Calculated properties

crystal & case & theory & remark & result \\
\hline
loss of one H atom from adsorbed CH2CH2I to the Ir(111) surface, leaving CH2CHI* and H* & - & rev-vdW-DF2 & this method missed its lab check & intrinsic activation energy of the surface step, from the adsorbed reactant 1.22 eV \\
a-InGaZnO (In:Ga:Zn = 2:2:1) & O atom (bonded to 2 In, 1 Ga and 1 Zn; 3.15 Å from the defect) at interstitial H (charge -1; as a hydroxyl; nearest metals Zn at 2.5 Å, In at 2.7 Å, In at 2.8 Å, Ga at 2.9 Å and Zn at 2.9 Å) & DFT (r2SCAN) & such values missed their lab check; a learned potential made the glass; it may ionize in a larger cell; metals trap two of the electrons, and in HSE06 such forms are almost never as stable as charge +1; includes a lasting rearrangement of the glass & nuclear quadrupole coupling constant C_Q of ¹⁷O 1.17 MHz; η_Q 0.79 \\